According to r2SCAN+rVV10, a Co2Si(100) (Pnma)/CuAlSe2(101) (I-42d) junction has a shortest film–substrate distance of 2.24 Å and an interface dipole of -1.00 eV.

According to r2SCAN+rVV10, a Ta2C(0001) (P-3m1)/BaSb2O6(10-11) (P-31m) junction has a shortest film–substrate distance of 2.03 Å and an interface dipole of 0.46 eV.

At the r2SCAN+rVV10 level, a Ta(110) (Im-3m)/BAs(110) (F-43m) junction shows a shortest film–substrate distance of 2.36 Å and an interface dipole of 0.22 eV.

According to r2SCAN+rVV10, a Nb5Ge3(110) (I4/mcm)/BaTiF6(01-12) (R-3m) junction has a shortest film–substrate distance of 2.08 Å and an interface dipole of -0.11 eV.

According to r2SCAN+rVV10, a LaRh(010) (Cmcm)/GeS(100) (Pnma) junction has a shortest film–substrate distance of 2.37 Å and an interface dipole of -1.49 eV.

According to r2SCAN+rVV10, a CuMnAs(100) (P4/nmm)/Ba3Nb2O8(01-12) (R-3m) junction has a shortest film–substrate distance of 2.00 Å and an interface dipole of 1.96 eV.

According to r2SCAN+rVV10, a ZrSi(111) (Cmcm)/HfS2(0001) (P-3m1) junction has a shortest film–substrate distance of 2.66 Å and an interface dipole of -1.04 eV.

According to r2SCAN+rVV10, a Nb5Te4(110) (I4/m)/LaAlO3(10-14) (R-3c) junction has a shortest film–substrate distance of 2.24 Å and an interface dipole of 0.34 eV.

According to r2SCAN+rVV10, a ZrGe2(010) (Cmcm)/Sb2Se3(100) (Pnma) junction has a shortest film–substrate distance of 2.66 Å and an interface dipole of -1.16 eV.

According to r2SCAN+rVV10, a Ti8C5(0001) (R-3m)/SrTa4O11(11-20) (P6322) junction has a shortest film–substrate distance of 1.90 Å and an interface dipole of 0.17 eV.

At the r2SCAN+rVV10 level, a Ta2Ni(211) (I4/mcm)/LiH(100) (Fm-3m) junction shows a shortest film–substrate distance of 1.98 Å and an interface dipole of 2.79 eV.

At the r2SCAN+rVV10 level, a Pd7Se2(001) (P21/c)/InVO4(011) (Cmcm) junction shows a shortest film–substrate distance of 2.14 Å and an interface dipole of -0.88 eV.